DFT results

transition-state theory on HSE06-D3(BJ)//r²SCAN+rVV10 predicts that the reaction O-H* + O-Hf(OH)3* → (O)2Hf(OH)2* + H2O (condensation; following O-H* + HfCl4 → O-HfCl3* + HCl and then O-HfCl3* + H2O → O-HfCl2(OH)* + HCl and then O-HfCl2(OH)* + H2O → O-HfCl(OH)2* + HCl and then O-HfCl(OH)2* + H2O → O-Hf(OH)3* + HCl; the grafted Hf is bonded to one O and one OH of the surface) on amorphous SiO2 with 4.1 OH per nm² (1.45 nm² cell) (remark: not checked against measurements; may be largely strain; one patch of a glass that a learned potential made; the products lie above the transition state) has a log k (base 10, s⁻¹), 100 °C of 6.5, a log k (base 10, s⁻¹), 200 °C of 7.6, a log k (base 10, s⁻¹), 300 °C of 8.4 and a log k (base 10, s⁻¹), 400 °C of 8.9.
r²SCAN-D4//ωB97X-D3(BJ) predicts that the reaction MgH(NH2)(g) + e⁻ → MgH⁺(g) + NH2(g) + 2e⁻ (remark: not checked against measurements) has a thermochemical threshold at 0 K of 10.47 eV.
transition-state theory on optB88-vdW//r²SCAN+rVV10 gives H2O adsorbed on a full inhibitor layer of (dimethylamino)trimethylsilane (bound by SiMe3(NMe2) + H* → SiC3H9* + C2H7N; 2.5 per nm²) on amorphous HfO2 film surface with an areal OH density of 6.7/nm² (A = 1.19 nm², P = 10 Pa) (remark: r2SCAN+rVV10 missed its lab check on layers' densities and losses; one patch of a glass that a learned potential made) a log10 θ_mol,eq (fractional, non-reactive) at 250 °C of -3.7.
PBE0-D3(BJ)//ωB97X-D3(BJ) gives the gas-phase dissociative electron attachment e⁻ + MgCl(NHMe) → Mg(NHMe) + Cl⁻ (remark: not checked against measurements) a thermochemical threshold at 0 K of 1.18 eV.
r2SCAN meta-GGA predicts that an O atom (bonded to 1 In and 2 Ga; 2.83 Å from the defect) at interstitial H (charge -1; as H on metal; nearest metals In at 2.0 Å, In at 2.0 Å, Zn at 2.4 Å, Zn at 2.9 Å and In at 3.1 Å) in amorphous InGaZnO4 of low density (5.53 g/cm³) (remark: not checked against measurements; a learned potential made the glass; usually not the lowest form at this charge; without the cell's charged background, about 0.2 eV higher per unit of positive charge; with the core hole its sign may differ) has an initial-state O 1s core-level binding energy shift relative to the O average in the defect-free film of -0.17 eV and a ΔE_B(O 1s, initial state) with respect to the same site in the defect-free cell of -0.09 eV.
HSE06 hybrid DFT gives a B–Zn defect pair (B_Si–Zn_Si) in c-silicon (lowest-energy structure taken separately for each charge) (remark: the pair may not be bound) a charge-state -2 relaxation volume, Fermi level pinned to the valence band edge of -12.8 Å3, a relaxation volume in charge state -2 with the Fermi level at the conduction band minimum of -7.1 Å3, a biaxial strain coefficient of the formation energy ((001) plane, tensile strain positive) in charge state -2, Fermi energy at the valence-band maximum of 99 meV/%, a dE_f/dε for uniaxial stress ∥ [110] (ε > 0 in tension, q = -2, E_F = E_VBM, min. over orientations) of 31 meV/% and a formation energy change per unit tensile strain under [110] uniaxial stress, highest value over orientations, q = -2, E_F at the valence band maximum of 61 meV/%.
LDA on r²SCAN+rVV10 geometries predicts that an isolated slab with 6 metal-atom layers built from bulk P21/c ZrO2 in the (001) orientation (surface loading of 3 H2O for every 27 Å² of each face) (remark: not checked against measurements; some molecules are loosely bound and turn easily; sensitive to the arrangement of H) has a magnitude of the vacuum-level offset between the two faces of 1.02 eV.
LAK on r²SCAN geometries predicts that an In atom (neighbours O at 2.08, 2.09, 2.11, 2.16 and 2.17 Å; nearest metal Ga at 3.10 Å; 4.34 Å from the defect) at an O vacancy (charge +1; the missing O was bonded to 2 In and 1 Ga; nearest metals Ga at 1.8 Å, In at 2.5 Å, In at 2.5 Å, Zn at 2.9 Å and Ga at 3.0 Å) in amorphous In-Ga-Zn oxide (In:Ga:Zn = 2:3:1) (remark: not checked against measurements; a learned potential made the glass; it may ionize in a larger cell; the isotropic part lacks core polarization; this form is never the stable one in HSE06) has an A_iso(¹¹⁵In) of 102 MHz, a smallest-magnitude principal value of the ¹¹⁵In hyperfine tensor of 101 MHz, an intermediate-magnitude principal value of the ¹¹⁵In hyperfine tensor of 101 MHz and a strongest principal hyperfine coupling to the indium-115 nucleus of 106 MHz.
optB88-vdW//rev-vdW-DF2 gives Ru(C2H5)Cp(CO)2 adsorbed on Ru(0001) precovered with 5.0 C2H5 per nm² (simulation cell of 1.59 nm² in the surface plane) (remark: the same calculation in rev-vdW-DF2 missed its lab check on clean surfaces; the layer rearranges into a higher form than its reference, and a lower one may exist; the search may have missed a lower arrangement of the layer) an E_ad (negative = bound) of -1.37 eV.
CCSD(T)//ωB97X-D3(BJ) predicts that the gas-phase dissociative electron attachment e⁻ + Ir(chd) → Ir⁻ + chd (chd: 1,3-cyclohexadiene) (remark: not checked against measurements; some of this molecule's thresholds have a large triples correction) has a thermochemical threshold at 0 K of 0.80 eV.
PBEsol on HSE06 geometries gives a N–N defect pair (N_O–N_O) in α-aluminum oxide (charge +2, spin 1, about C1 symmetry, nucleus: Al with 5 O at 1.85 to 1.97 Å and 1 N at 2.01 Å, 2.79 Å from the atom with the most spin) an aluminum-27 nuclear quadrupole coupling eQV_zz/h of 3.43 MHz and a net spin within the atom's Voronoi cell of 0.037 electrons.
B2GP-PLYP-D3(BJ)//ωB97X-D3(BJ) gives the gas-phase ion-pair formation e⁻ + InMe2(dmp) → InMe2⁻ + dmp⁺ (rearranged) + e⁻ (dmp: 3-dimethylaminopropyl) (remark: not checked against measurements) a thermochemical threshold at 0 K of 6.95 eV.